Computed values

r²SCAN predicts that Nb3N2 in R-3c has a heat of formation of -1.14 eV per atom.

r²SCAN predicts that Pb4Mg2S3Se3 in C2/m has a heat of formation of -0.92 eV per atom.

SCAN+rVV10 predicts that ZnIn2SnO6 in R-3 has a heat of formation of -1.76 eV per atom.

SCAN gives BaCuSi2 in R-3m (remark: doubtful: it includes the strain energy of another functional's geometry) a heat of formation of -0.26 eV per atom.

GGA-PBEsol predicts that Zr5Ru in Cmmm has a heat of formation of -0.19 eV per atom.

rVV10 predicts that Be4Br6ICl in P1 has a heat of formation of -1.23 eV per atom.

r²SCAN predicts that SrLiSi in P63/mmc has a heat of formation of -0.26 eV per atom.

r2SCAN+rVV10 gives LaRhSi2 in R-3m (remark: doubtful: it includes the strain energy of another functional's geometry) a heat of formation of -0.98 eV per atom.

PET-MAD-S 1.6 (machine-learned potential) predicts that HfZr4TaN6 in P3m1 has a heat of formation of -1.86 eV per atom.

DFT-LDA gives Al3Ga3P4As2 in P3m1 a heat of formation of -0.46 eV per atom.

r2SCAN+D3(BJ) gives Ba4ClF7 in Pm (remark: doubtful: it includes the strain energy of another functional's geometry) a heat of formation of -3.98 eV per atom.

PET-MAD-S 1.6 (machine-learned potential) predicts that ZnIn3PTe3Se in P1 has a heat of formation of -0.53 eV per atom.

DFT-LDA predicts that SrPbS2 in R-3m (remark: doubtful: it includes the strain energy of another functional's geometry) has a heat of formation of -1.43 eV per atom.

PET-OMat-S (machine-learned potential) predicts that YScAg4 in Cmmm has a heat of formation of -0.32 eV per atom.

r²SCAN gives Ge2BiSbSe5 in Cm a heat of formation of -0.23 eV per atom.

r²SCAN predicts that Ag4TiS4 in I-42m has a heat of formation of -0.59 eV per atom.

r2SCAN+D3(BJ)-ATM gives AlVO4 in Fd-3m a heat of formation of -2.70 eV per atom.

r²SCAN predicts that NiGe in P213 has a heat of formation of -0.08 eV per atom.

BEEF-vdW gives CsKSbH in P3m1 a heat of formation of -0.28 eV per atom.

GGA-PBEsol predicts that SrCa3Ge2O8 in Pm has a heat of formation of -2.51 eV per atom.

optB88-vdW gives AgAl2O3Cl in Cm a heat of formation of -2.32 eV per atom.

DFT-LDA predicts that Hf2SnZrSe8 in P3m1 (remark: doubtful: it includes the strain energy of another functional's geometry) has a heat of formation of -1.11 eV per atom.

HSE predicts that SrCO3 in R3m has a heat of formation of -2.36 eV per atom. When SrCO3 (strontianite, Pnma) is measured, the formation enthalpy is -291.4 kcal/mol, or -2.527 eV/atom.

r2SCAN+D3(BJ)+SOC predicts that Ga2Al3PSb4 in R3m has a heat of formation of -0.27 eV per atom.